First-principles data

With a fit to the RPA's screening (on r²SCAN's bands), we obtain for Zn2HfTiN4 [Pm] an inverse range of the screening of 1.46 Å⁻¹.
Calculations on MgPtO₃ [No. 148] with a fit to the RPA's screening (on r²SCAN's bands) yield an inverse range of the screening of 1.43 Å⁻¹.
With a fit to the RPA's screening (on r²SCAN's bands), we obtain for K₂TaAsO₆ [No. 225] an inverse range of the screening of 1.47 Å⁻¹.
Calculations on ZnGa₂GeN₄ [No. 121] with a fit to the RPA's screening (on r²SCAN's bands) yield an inverse range of the screening of 1.43 Å⁻¹.
With a fit to the RPA's screening (on r²SCAN's bands), we obtain for BeSiN2 [P-42c] an inverse range of the screening of 1.50 Å⁻¹.
Calculations on MnRhZr2Te2 [P-4m2] with a fit to the RPA's screening (on r²SCAN's bands) yield an inverse range of the screening of 1.41 Å⁻¹.
With a fit to the RPA's screening (on r²SCAN's bands), we obtain for HgBe₄I₁₀ [No. 1] an inverse range of the screening of 1.02 Å⁻¹.
Calculations on ZnBe3Se4 [I-42m] with a fit to the RPA's screening (on r²SCAN's bands) yield an inverse range of the screening of 1.27 Å⁻¹.